* a parallel bilayer of BN sliding from Ab Bc to Ab Ca stacking, at +1% biaxial strain, sites lettered from the bottom, anions in capitals: optB86b-vdW (remark: not checked against measurements; sensitive to the choice of valence shells) interlayer binding energy 23.88 meV/Å^2, sliding energy barrier 4.62 meV per unit cell, E_barrier/A for interlayer sliding 0.829 meV/Å^2, theoretical shear strength for interlayer slip 282 MPa
* 5-layer stack of WS2 in AbA CaC AbA BcB CaC stacking, stacking notation starts at the bottom, capitals mark anions: r2SCAN+rVV10 (remark: not checked against measurements) per-interface interlayer cohesive energy 22.31 meV/Å^2
* bilayer of WSSe (Se-W-S from the bottom) on MoSe2 sliding from AbA BcB to AbA CaC stacking, site order bottom to top, uppercase = anion, coherently strained layers: rev-vdW-DF2 (remark: not checked against measurements; sensitive to the choice of valence shells) interlayer binding energy per unit area in the AbA CaC configuration 22.35 meV/Å^2, sliding energy barrier from AbA CaC stacking 16.53 meV per unit cell, sliding energy barrier per unit area from AbA CaC stacking 1.794 meV/Å^2, sliding barrier (out of AbA BcB stacking) 14.92 meV per unit cell, interlayer τ_max (sliding from AbA CaC) 476 MPa
* monolayer InSe on a polar monolayer of α-In2Se3, 1×1 on 1×1 cells, the polar layer strained to fit, the polar layer's dipole away from InSe, which lies on its sixfold side: r2SCAN+rVV10 (remark: not checked against measurements) interlayer binding energy 15.60 meV/Å^2, interlayer distance between facing atomic planes 3.070 Å, voltage of the top-side vacuum with respect to the bottom-side vacuum -1.280 V, sheet density of electrons donated to InSe by the polar layer -1.99 ×10¹² cm⁻²
* antiparallel bilayer of PtS2 on H-MoTe2 sliding from AbA BaC to AbA CbA stacking, site order bottom to top, uppercase = anion, coherently strained layers: optB86b-vdW (remark: not checked against measurements; sensitive to the choice of valence shells) interlayer binding energy per unit area in the AbA BaC configuration 24.15 meV/Å^2, sliding energy barrier from AbA BaC stacking 25.65 meV per unit cell, sliding energy barrier per unit area from AbA BaC stacking 2.375 meV/Å^2, sliding barrier (out of AbA CbA stacking) 16.59 meV per unit cell, interlayer τ_max (sliding from AbA BaC) 519 MPa
* 3-layer stack of H-MoTe2 in AbA BcB AbA stacking, stacking notation starts at the bottom, capitals mark anions: DFT-LDA (remark: not checked against measurements; the LDA lacks long-range dispersion) per-interface interlayer cohesive energy 13.65 meV/Å^2
* multilayer MoSe2 with 4 layers in AbA–BcB–CbC–BcB registry, stacking notation starts at the bottom, capitals mark anions: DFT-LDA (remark: not checked against measurements; the LDA lacks long-range dispersion) per-interface interlayer cohesive energy 13.35 meV/Å^2
* stack of MoS2, MoS2 and WS2 (bottom to top) in AbA BcB CbC stacking, site order bottom to top, uppercase = anion, coherently strained layers: DFT-LDA (remark: not checked against measurements; the LDA lacks long-range dispersion) per-interface interlayer cohesive energy 12.82 meV/Å^2
* WS2 monolayer on a polar CuGaP2Se6 monolayer, 2×2 WS2 on the Cu side of a 1×1 polar layer strained to match, P toward WS2: optB86b-vdW (remark: not checked against measurements) interlayer binding energy 21.63 meV/Å^2, interlayer distance between facing atomic planes 3.320 Å, voltage of the top-side vacuum with respect to the bottom-side vacuum 0.237 V
* antiparallel bilayer of SnS2 on GaSe sliding from AbbA BaC to AbbA CbA stacking, site order bottom to top, uppercase = anion, coherently strained layers: rev-vdW-DF2 (remark: not checked against measurements; sensitive to the choice of valence shells) interlayer binding energy (in AbbA CbA stacking) 16.68 meV/Å², sliding barrier (out of AbbA CbA stacking) 19.19 meV per unit cell, sliding barrier per area (out of AbbA CbA stacking) 1.594 meV/Å², sliding barrier (out of AbbA BaC stacking) 14.83 meV per unit cell, peak interlayer shear stress (out of AbbA CbA stacking) 368 MPa
* heterostructure of monolayer MoS2 on polar monolayer α-In2Se3, √7×√7 on 2×2 cells, rotated by 19°, the polar layer strained to fit, the polar layer's dipole away from MoS2, which lies on its sixfold side: r2SCAN+rVV10 (remark: not checked against measurements) interlayer binding energy 14.93 meV/Å^2, interlayer distance between facing atomic planes 3.330 Å, voltage of the top-side vacuum with respect to the bottom-side vacuum -1.185 V, sheet density of electrons donated to MoS2 by the polar layer -1.89 ×10¹² cm⁻²
* 5-layer stack of MoS2 in AbA BaB AcA CaC AcA stacking, stacking notation starts at the bottom, capitals mark anions: DFT-LDA (remark: not checked against measurements; the LDA lacks long-range dispersion) per-interface interlayer cohesive energy 12.80 meV/Å^2
* single InSe sheet on a polar monolayer Ga2Te3 substrate of the α-In2Se3 structure type, 1×1 InSe overlayer on the sixfold side of a 1×1 polar layer strained to match it, polarization directed away from the overlayer: optB86b-vdW (remark: not checked against measurements; rough, as the gap is nearly or fully closed) interlayer binding energy 20.25 meV/Å^2, interlayer distance between facing atomic planes 3.120 Å, voltage of the top-side vacuum with respect to the bottom-side vacuum -0.806 V
* 3-layer stack of GaS in AbbA BccB CbbC stacking, stacking notation starts at the bottom, capitals mark anions: DFT-LDA (remark: not checked against measurements; the LDA lacks long-range dispersion) per-interface interlayer cohesive energy 8.47 meV/Å^2
* monolayer SnS2 on a polar monolayer of α-In2Se3-type Ga2S3, 1×1 on 1×1 cells, the polar layer strained to fit, the polar layer's dipole towards SnS2, which lies on its fourfold side: r2SCAN+rVV10 (remark: not checked against measurements) interlayer binding energy 15.55 meV/Å^2, interlayer distance between facing atomic planes 3.110 Å, voltage of the top-side vacuum with respect to the bottom-side vacuum 1.489 V, sheet density of electrons donated to SnS2 by the polar layer 1.70 ×10¹² cm⁻²
* a 5-layer stack of WSe2 in AbA BaB AcA CaC AcA stacking, sites lettered from the bottom, anions in capitals: DFT-LDA (remark: not checked against measurements; the LDA lacks long-range dispersion) per-interface interlayer cohesive energy 13.18 meV/Å^2